| crystal | case | theory | remark | O-H distance in the transition state (breaking bond) [Å] | magnitude of the transition state's imaginary frequency (rigid slab) [cm-1] | net Bader charge on the adsorbate in the transition state [e] | zero-point correction to the forward barrier [eV] |
|---|---|---|---|---|---|---|---|
| CH3CH2OH* → CH3CH2O* + H* on Cp-precovered Ir(111) (1.9 Cp/nm²) | slab area 1.61 × 10⁻¹⁴ cm² per cell | rev-vdW-DF2 | the layer has a lower arrangement that the search missed | 1.43 | 941 | -0.25 | -0.18 |